First-principles data

At the r²SCAN+U level, Y3VO6 [R-3] (remark: the magnetic order is undecided) shows a total magnetic moment per atom of 0.20 μ_B/atom.
At the r2SCAN meta-GGA level, CrN2 [P63/mmc] shows a total magnetic moment per atom of 0.00 μ_B/atom.
At the r²SCAN+U level, wadsleyite-type Co2SiO4 shows a total magnetic moment per atom of 0.00 μ_B/atom.
According to r2SCAN meta-GGA, Tb3CuSnS7 [P63] (remark: 4f moments left out) has a total magnetic moment per atom of 0.00 μ_B/atom.
According to r2SCAN meta-GGA, OsAl2 [I4/mmm] has a total magnetic moment per atom of 0.00 μ_B/atom.
According to r²SCAN+U, KNa2FeO3 [Pnma] has a total magnetic moment per atom of 0.00 μ_B/atom.
According to r2SCAN meta-GGA, ilmenite ZnSnO3 has a total magnetic moment per atom of 0.00 μ_B/atom.
According to r2SCAN meta-GGA, Th5Si6 [Cmmm] has a total magnetic moment per atom of 0.00 μ_B/atom.
According to r²SCAN+U, CuZnW2O8 [P-1] (remark: the magnetic order is undecided) has a total magnetic moment per atom of 0.08 μ_B/atom.
According to r2SCAN meta-GGA, Ba2NiH5 [I4mm] has a total magnetic moment per atom of 0.00 μ_B/atom.
At the HSE06 hybrid DFT level, HfMoSb4 [Cm] shows a total magnetic moment per atom of 0.00 μ_B/atom.
According to r2SCAN meta-GGA, CaAg2S2 [P-3m1] has a total magnetic moment per atom of 0.00 μ_B/atom.